r²SCAN+D3(BJ) run on trigonal SnAl2MgO6 [No. 164] finished: calculated electronic band gap = 0.5 eV
revPBE0 run on monoclinic TlKMg2Cs2Te4 [No. 8], under +4.5% shear between [100] and [010] finished: calculated electronic band gap = 3.1 eV